Boltzmann equation in r2SCAN+U run on NaCuO2 (Cmcm) finished: coherence fraction κC/κL at 300 K (r2SCAN+U, BTE) = 5.21 %, κ_lat anisotropy (most conductive over least conductive direction) at T = 300 K calculated with r2SCAN+U = 4.3, lowest directional κL at 300 K (r²SCAN+U) = 3.80 W/m-K, average frequency-normalised phonon broadening at 300 K at the r2SCAN+U level = 2.7 %, orientation-averaged phonon thermal conductivity at T = 300 K from r²SCAN+U Boltzmann transport calculations = 8.25 W/m-K
r2SCAN+rVV10 run on BaNbF7 (P21/m) finished: ΔEf = -3.8 eV atom⁻¹
revTPSS run on Sc2NiRu (Fm-3m) finished: ΔEf = -0.5 eV atom⁻¹
r2SCAN meta-GGA run on Fe4CoGa2 (R-3m) finished: largest atomic magnetic moment = 2.69 μB, magnetic polarization J = 1.57 T, absolute value of the spin polarization at EF = 43 %, energetic preference for ferromagnetism over the lowest-lying alternative ordering = 81 meV per magnetic atom